As measured, HgTe (F-43m) has a density of 8.04 g/cm³ (coloradoite) and a cohesive energy of 295 kJ/mol (heats of formation). With r²SCAN, we obtain for coloradoite (HgTe) a volumetric mass density of 7.68 g/cm^3, an energy relative to competing phases of -197 meV atom⁻¹, a cohesion energy of 1.57 eV/atom and an electronic density of states at the Fermi level N(E_F) of 0.005 per eV per atom.